Formula  Space group  System  Functional  Result
hexagonal MoN$_{2}$  P6$_{3}$/mmc  +0.8% strain applied along the [1$\bar{1}$00] axis  r2SCAN meta-GGA  lattice constant a 2.931 Å; c-axis length 7.716 Å; ρ 7.207 g cm⁻³; average nearest-neighbor distance 1.618 Å; d$_{min}$(N–first shell) 1.381 Å; maximum distance from N to its first-shell neighbors 1.381 Å
Pt7Ni2  P-31m  -  r2SCAN meta-GGA  lattice constant a 4.766 Å; c-axis length 6.660 Å; ρ 18.80 g cm⁻³; average nearest-neighbor distance 2.663 Å; d$_{min}$(Pt–first shell) 2.660 Å; maximum distance from Pt to its first-shell neighbors 2.871 Å